compound & case & method & remark & axial ⁹¹Zr hyperfine coupling b (A∥ = a + 2b) [MHz] \\
\hline
monoclinic zirconia & H_i–La_Zr complex, charge -1, spin 1/2, about C1 symmetry, nucleus: Zr with 7 O at 2.14 to 2.23 Å and 1 H at 2.37 Å, with the most spin & DD-PBE0 on HSE06 geometries & hardly checked against measurements for such a metal; this charge is never the stable one; the orbital term is left out, and may be large; the isotropic part lacks core polarization & -12.1 \\